FeCo2Ni2, (100) film, about 11 Å thick (on the ordered crystal's own axes), with Cu for the outermost Co
functional: DFT-PBEsol
total magnetic moment per atom: 1.21 μB per atom

sodium lanthanum oxide, slab model of the (110) surface, thickness: approx. 8 Å
functional: DFT-PBEsol
electron affinity: 1.65 eV

Hf3SnSi2Ge2O16 (Pmm2)
functional: vdW-DF-cx
harmonic mean of the directional hole effective masses: 1.640 m₀

CaCd3Si (P4/nmm)
functional: PET-MAD-S 1.6 (machine-learned potential)
atomic volume: 22.8 Å3/atom

L12 CoPd3, neutral Co-site vacancy, 32 atoms/cell
functional: SCAN
remark: doubtful: the cells may be in different spin or electronic states, so their differences needn't come from the stated change
mean density of states in a window of roughly ±0.4 eV centred on EF: 0.946 states/eV per atom
electron spin polarization in an energy window around EF: -49.00 %
net spin magnetisation per cell: 23.54 μ_B
maximum local spin moment: 2.348 μ_B

SnPb3Se2Te2 (I4/mmm)
functional: DFT (LDA)
bulk modulus B: 54 GPa

delafossite LaCuO2, (11-20)-oriented surface, t_film = 9.6 Å
functional: DFT-PBE
surface energy σ: 0.70 J m-2

MgScGaO4 (R3m), (11-20)-oriented surface, t_film = 4.9 Å
functional: DFT-PBEsol
ionisation energy: 5.63 eV

Sn2S2SeTe (P3m1), Br substituting for Te, under -2% of biaxial strain in the (0001) plane (on the ordered crystal's own axes), 1 in 4
functional: DFT (LDA)
mean density of states in a window of roughly ±0.4 eV centred on EF: 0.254 states/eV per atom

lanthanum hexaboride (Pm-3m), (110)-oriented surface, t_film = 8.8 Å
functional: DFT-r2SCAN
surface energy σ: 2.92 J m-2

brucite-type H2CoO2, 2D form, number of layers: 2
functional: rev-vdW-DF2
computed bandgap energy: 0.00 eV

wurtzite aluminum arsenide, (11-20)-oriented surface, t_film = 8.0 Å
functional: r²SCAN+D3(BJ)
remark: doubtful: it includes the strain energy of another functional's geometry
surface energy σ: 0.92 J m-2